Computed values

r2SCAN predicts that Ti on Si's site next to interstitial H in β-Si3N4 (space group P63/m) (charge +1, C1 symmetry, atom: the defect's H, with 1 N and 1 Ti as neighbours) has a ∠N–H–Ti of 62 deg, a H···N distance to the nearest acceptor that the N–H bond points toward of 1.64 angstrom, a R(N···N) to the nearest acceptor faced by the N–H group of 2.71 angstrom and an angle at H between the donor N and the nearest acceptor (N) that the N-H group faces of 176 deg.